Calculated properties

* trigonal Ca2PdAl6 in #164: r²SCAN ωp 4.62 eV, Fermi velocity vF (rms) 6.41 ×10⁵ m/s, λ × ρ0 15.6 ×10⁻¹⁶ Ω m², plasma frequency along the direction where it is lowest 4.57 eV, Drude plasma energy (maximum over directions) 4.73 eV, electrical resistivity times electron mean free path (ρ·λ) for transport along the best axis 15.1 ×10⁻¹⁶ Ω m²
* triclinic IrSi4P4 in #1: r²SCAN mean Bader charge on iridium atoms -0.92 e, mean Bader charge on silicon atoms 1.71 e, mean Bader charge on phosphorus atoms -1.48 e
* Y2Pt8Sb in Amm2, 121Sb Mössbauer spectrum: r²SCAN isomer shift at Sb nuclei (InSb standard) 2.13 mm/s, Sb quadrupole coupling constant 5.51 mm/s, Vzz(Sb) -12.6 ×10²¹ V/m², quadrupole asymmetry parameter for antimony 0.61
* tetragonal LaYMgZn in #99: r²SCAN unsigned quadrupole coupling constant (QCC) of Zn 2.15 MHz, position of the highest-frequency peak in the zinc NQR spectrum 0.645 MHz
* K3Bi2TiTe6 in C2/m: r2SCAN+rVV10 net magnetization 0.1 μ_B/atom
* Hf3V2Ge3 in P63/mcm: r2SCAN + spin-orbit coupling MAE/V -3.91 MJ/m³, E_MCA -1.6 meV per magnetic atom
* PbCrIO6 in P312: r²SCAN volume 14 Å3/atom
* ScMn2B2 in I4/mmm: r²SCAN second-order elastic constant C11 238 GPa, second-order elastic constant C12 117 GPa, second-order elastic constant C13 51.6 GPa, second-order elastic constant C33 390 GPa, second-order elastic constant C44 149 GPa, second-order elastic constant C66 131 GPa